harmonic transition-state theory on r2SCAN+rVV10//rev-vdW-DF2 run on COOH* dissociation to CO2* + H* on O/Mo(110) with 10.7 O atoms/nm², 1.12 nm² cell (remark: the same calculation in rev-vdW-DF2 missed its lab check on clean surfaces' barriers; the layer rearranges into a lower form than its reference; the layer has a lower arrangement that the search missed; the barrier may be far too high, as the path may not begin at the reactant's lowest pose; the layer rearranges into a higher form than its reference, and a lower one may exist) finished: log₁₀(k_−1/s⁻¹), reverse step, per site with θ = 1 for each reacting adsorbate, T = 300 °C = 0.8
harmonic transition-state theory on r2SCAN+rVV10//rev-vdW-DF2 run on the reaction O3* → O2* + O* on Ru(0001) precovered with 1.3 PhEt per nm², 1.59 nm² cell, PhEt: ethylbenzene (remark: the same calculation in rev-vdW-DF2 missed its lab check on clean surfaces' barriers; an adsorbed state may be short-lived; no saddle, as the path falls straight to the products; may be too fast, as any rise to the separated fragments isn't counted; a reactant or product has no intact minimum) finished: log₁₀(k_−1/s⁻¹), reverse step, per site with θ = 1 for each reacting adsorbate, T = 300 °C = -15.2